r2SCAN run on (001)-oriented Pd7Cu4In surface (P-1), 6.6 Å thin film finished: surface energy = 1.56 J/m^2
PET-MAD-S 1.6 (machine-learned potential) run on (11-20)-oriented cesium hexafluorobromate surface (R-3m), 11.5 Å thin film finished: surface energy = 0.13 J/m^2
PET-OMat-S (machine-learned potential) run on (110)-oriented manganese dioxide surface (I4/m), 13.7 Å thin film (remark: not the ground state) finished: surface energy = 0.72 J/m^2
r²SCAN+SOC run on B19 WIr (Pmma), (110) surface, 10.5 Å film finished: surface energy = 3.50 J/m^2
r2SCAN run on HfZr3NbN5 (Imm2), (010) surface, 4.5 Å film finished: surface energy = 1.52 J/m^2
r2SCAN run on (110)-oriented Pd4CuAl3 surface (P4/mmm), 6.4 Å thin film finished: surface energy = 1.40 J/m^2
HSE06 run on Ba2AuSb (Fm-3m), (110) surface, 14.3 Å film finished: surface energy = 0.46 J/m^2
PBEsol run on Ba2MgAsSb (Cmc21), (100) surface, 9.5 Å film finished: surface energy = 0.72 J/m^2